isolated neutral Sc–In atom pair, lowest state found, φ defined by V(r) = (Z_1Z_2e²/4πε_0r)φ(r) / scalar-relativistic r2SCAN (remark: not checked against measurements) / screening function (1.3 Å apart) 0.00411 / screening function (1.4 Å apart) 0.00302 / screening function (1.5 Å apart) 0.00221 / screening function (1.6 Å apart) 0.00161 / screening function (1.8 Å apart) 0.000801 / screening function (2 Å apart) 0.000341